According to MACE-MPA-0 (machine-learned potential), In2GeSiO7 [Cm] (+0.8% biaxial strain in the (001) plane) has a volume of 13.0 Å³ per atom.